Simulation summary

With DFT (PBE), we obtain for CeTcSi₂ (No. 11) a largest atomic moment of 0.41 μB, a magnetisation of 0.08 T, a size of the spin polarisation at Fermi level of 20 % and a lead of parallel spins over the best other order of 3 meV per magnetic atom.